{"formula": "Tl3CuTeSe", "sg": "I213", "xc": "HSE06+D3", "calculated band gap [eV]": 0.20}
{"formula": "calcium nickel indium oxide (CaNiIn2O5)", "sg": "Pbam, orthorhombic", "xc": "r2SCAN+U", "calculated band gap [eV]": 2.28}
{"formula": "scandium niobium fluoride (ScNbF7)", "sg": "P21, monoclinic", "xc": "HSE06+D3", "calculated band gap [eV]": 2.99}
{"formula": "scandium sulfide (ScS2)", "sg": "Pnma, orthorhombic", "xc": "DFT-HSE06", "calculated band gap [eV]": 2.39}